Computed values

With LAK ΔSCF on r2SCAN geometries, we obtain for an O atom (neighbours Ga at 1.86 Å (which has 4 O), Ga at 1.90 Å (4 O), Zn at 2.10 Å (4 O)) in a-InGaZnO$_4$ (cooling rate 270 K/ps) (pristine, quenched model 8) (remark: not checked against measurements; a learned potential made the glass) an O 1s binding energy relative to the average for oxygen in the defect-free film of 0.78 eV.